* cubic Cs2PbHgCl6 (Fm-3m, No. 225), -2.4% [111] uniaxial strain: PET-MAD-S 1.6+D3(BJ) (machine-learned potential) volume per atom 32 Å³/atom
* PdCoO2 delafossite, -2% [0001] uniaxial strain: MACE-MPA-0 (machine-learned potential) volume per atom 11 Å³/atom
* rhombohedral In6AlSb3As4 (R3m, No. 160): MACE-MPA-0 (machine-learned potential) volume per atom 25 Å³/atom
* In2AgSb (P4/mmm): DFT-r2SCAN volume per atom 24 Å³/atom
* CdPb2SnTe3S (Pm): PET-MAD-S 1.6 (machine-learned potential) volume per atom 31 Å³/atom
* trigonal Y2CI2 (P-3m1, No. 164): vdW-DF-cx volume per atom 26 Å³/atom
* orthorhombic Cd2Zn2SeTe3 (Fmm2, No. 42), ordered C2 structure: PET-OMat-S+D3(BJ) (machine-learned potential) volume per atom 30 Å³/atom
* Ca2ScTaO6 (P4/mmm): DFT-PBEsol volume per atom 13 Å³/atom
* ScPd2Ga4 (R-3m): PET-OMAD-S (machine-learned potential) volume per atom 16 Å³/atom
* orthorhombic LaCrC2 (Amm2, No. 38), under 2 GPa pressure: DFT-PBEsol volume per atom 14 Å³/atom
* orthorhombic GaB3N4 (Imm2, No. 44): PET-MAD-S 1.6+D3(BJ) (machine-learned potential) volume per atom 11 Å³/atom
* Co5Cu (P2/m), -3% biaxial strain in the (010) plane: PET-OMat-S (machine-learned potential) volume per atom 11 Å³/atom